Simulation summary

Ru (P63/mmc), Re on Ru's site at the basal ⟨a⟩ edge dislocation, Burgers vector 1/3⟨11-20⟩, line along ⟨1-100⟩, glide plane (0001), one defect per 9.3 Å of line | GGA-PBEsol | bulk value of the shortest Re bond length: 2.63 Å | Lowdin charge of Re, bulk: 0.22 e